Simulation summary

With HSEsol, we obtain for rhombohedral BiAlO₃ [#161] (under uniaxial strain of -2.4% in the [0001] direction) a computed direct band gap of 3.980 eV.